DFT results

SevenNet-l3i5 (machine-learned potential) gives NbMoSi₄ (C2/m, monoclinic) a modulus of rigidity (Hill average) of 90.49 GPa, a Hill-averaged Young's modulus of 237.5 GPa, a polycrystalline Poisson's ratio ν (Hill average) of 0.312, a vL (polycrystal) of 7.522 km s⁻¹, a vt (polycrystal) of 3.930 km s⁻¹ and a Debye temperature (elastic) of 540.2 K. SevenNet-l3i5 (machine-learned potential) predicts that ScLaPt₂Al₂ (P-3m1, trigonal) has a modulus of rigidity (Hill average) of 18.01 GPa, a Hill-averaged Young's modulus of 50.74 GPa, a c11 of 148.4 GPa, a c12 of 109.3 GPa, a c13 of 75.30 GPa and a c33 of 86.32 GPa. PET-OMAD-S (machine-learned potential) predicts that Mg₃ZnSeTe₃ (R3m, rhombohedral) has a modulus of rigidity (Hill average) of 12.82 GPa, a Hill-averaged Young's modulus of 34.74 GPa, a c11 of 61.14 GPa, a c12 of 30.99 GPa, a c13 of 27.74 GPa and a c33 of 64.71 GPa. PBEsol predicts that Rb₂CuBr₃Cl (Amm2, orthorhombic) (remark: not the ground state) has a modulus of rigidity (Hill average) of 6.58 GPa, a Hill-averaged Young's modulus of 16.31 GPa, a maximum spin magnetic moment on a single atom of 0.410 μB, a polycrystalline Poisson's ratio ν (Hill average) of 0.240, a vL (polycrystal) of 2.364 km s⁻¹ and a vt (polycrystal) of 1.383 km s⁻¹. optB88-vdW predicts that CaMg₅As₄ (P-3m1, trigonal) has a modulus of rigidity (Hill average) of 21.70 GPa, a Hill-averaged Young's modulus of 57.20 GPa, a c11 of 98.86 GPa, a c12 of 46.29 GPa and a c13 of 24.45 GPa. PBEsol predicts that ZrSnS₂Se₂ (Imm2, orthorhombic) has a modulus of rigidity (Hill average) of 18.89 GPa, a Hill-averaged Young's modulus of 47.81 GPa, a polycrystalline Poisson's ratio ν (Hill average) of 0.266, a vL (polycrystal) of 3.491 km s⁻¹, a vt (polycrystal) of 1.973 km s⁻¹ and a Debye temperature (elastic) of 224.5 K. PET-OMAD-S (machine-learned potential) gives Sn4CdSe5 (I4/m) a modulus of rigidity (Hill average) of 20.43 GPa, a Hill-averaged Young's modulus of 54.44 GPa, a polycrystalline Poisson's ratio ν (Hill average) of 0.333, a vL (polycrystal) of 3.570 km s⁻¹, a vt (polycrystal) of 1.789 km s⁻¹ and a Debye temperature (elastic) of 202.8 K. PET-OMat-S+D3(BJ) (machine-learned potential) gives Rb4Na2AsP (P-6m2) a modulus of rigidity (Hill average) of 9.47 GPa, a Hill-averaged Young's modulus of 23.41 GPa, a c11 of 31.40 GPa, a c12 of 11.33 GPa, a c13 of 8.38 GPa and a c33 of 18.88 GPa. PET-MAD-S 1.6 (machine-learned potential) predicts that ZrAlB4 (Pmmm) (1 + 1 superlattice) has a modulus of rigidity (Hill average) of 106.7 GPa, a Hill-averaged Young's modulus of 266.8 GPa, a polycrystalline Poisson's ratio ν (Hill average) of 0.250, a vL (polycrystal) of 8.320 km s⁻¹, a vt (polycrystal) of 4.801 km s⁻¹ and a Debye temperature (elastic) of 745.3 K. PET-OMat-S (machine-learned potential) predicts that Fe₂NiRu₅ (I4/mmm, tetragonal) has a modulus of rigidity (Hill average) of 136.1 GPa, a Hill-averaged Young's modulus of 328.4 GPa, a c11 of 308.1 GPa, a c12 of 121.2 GPa, a c13 of 128.8 GPa and a c33 of 305.1 GPa. PET-OMat-S (machine-learned potential) predicts that Rh2Al2Sn (P-3m1) has a modulus of rigidity (Hill average) of 49.87 GPa, a Hill-averaged Young's modulus of 133.2 GPa, a c11 of 206.9 GPa, a c12 of 93.73 GPa, a c13 of 98.08 GPa and a c33 of 217.3 GPa. PET-OMAD-S (machine-learned potential) gives HfRu₂TiO₈ (Cmm2, orthorhombic) a modulus of rigidity (Hill average) of 80.42 GPa, a Hill-averaged Young's modulus of 216.9 GPa, a polycrystalline Poisson's ratio ν (Hill average) of 0.349, a vL (polycrystal) of 6.989 km s⁻¹, a vt (polycrystal) of 3.369 km s⁻¹ and a Debye temperature (elastic) of 509.0 K. MACE-MPA-0 (machine-learned potential) gives YWO₄ (Cmmm, orthorhombic) a modulus of rigidity (Hill average) of 68.89 GPa, a Hill-averaged Young's modulus of 182.0 GPa, a polycrystalline Poisson's ratio ν (Hill average) of 0.321, a vL (polycrystal) of 6.179 km s⁻¹, a vt (polycrystal) of 3.175 km s⁻¹ and a Debye temperature (elastic) of 443.1 K. MACE-MPA-0 (machine-learned potential) gives Zr₂PdAu₃Al₂ (P3m1, trigonal) a modulus of rigidity (Hill average) of 55.24 GPa, a Hill-averaged Young's modulus of 145.6 GPa, a c11 of 202.6 GPa, a c12 of 111.6 GPa, a c13 of 77.49 GPa and a c33 of 262.2 GPa. PET-OMat-S (machine-learned potential) gives TaW₅ (Cmmm, orthorhombic) a modulus of rigidity (Hill average) of 118.0 GPa, a Hill-averaged Young's modulus of 309.9 GPa, a polycrystalline Poisson's ratio ν (Hill average) of 0.314, a vL (polycrystal) of 4.843 km s⁻¹, a vt (polycrystal) of 2.524 km s⁻¹ and a Debye temperature (elastic) of 330.6 K. PET-OMat-S (machine-learned potential) predicts that Cu5NiSn2 (I4/mmm) has a modulus of rigidity (Hill average) of 32.45 GPa, a Hill-averaged Young's modulus of 89.02 GPa, a max. Γ phonon freq. (computed cell) of 218.6 cm⁻¹, a mixing energy relative to Ni₃Sn and Cu₃Sn in the Pm-3m structure of 0.485 meV atom⁻¹, a polycrystalline Poisson's ratio ν (Hill average) of 0.371 and a vL (polycrystal) of 4.202 km s⁻¹.